First-principles data

crystal; case; method; remark; ΔE_B(Co 2p3/2) relative to the substrate line [eV]
Co(0001) (clean surface); "surface Co atom (bonded to 9 Co, and to 2 F of the adsorbate; 0.2 Å above the adsorbate-free surface's top heavy atom; one of 2 alike) beside the adsorbed product of the step MoF6 → MoF5* + F*, coverage 1.19 per nm²"; PBEsol ΔSCF on r2SCAN+rVV10 geometries; "its lab check passed, but had no case like this; the product may have lower forms; about the mean of a spin-split line"; -0.25
uncovered (111) face of CoSi2 with a terminal silicon–cobalt–silicon trilayer; "surface Co atom (bonded to 7 Si, and to B of the adsorbate; 0.5 Å below the adsorbate-free surface's top heavy atom) beside reacted BCl3 (split into BCl2 (on Co and Si) and Cl (on Co and Si)), coverage 0.91 per nm²"; RPBE ΔSCF on r2SCAN+rVV10 geometries; "its lab check passed, but had no case like this; other products may be lower"; 0.27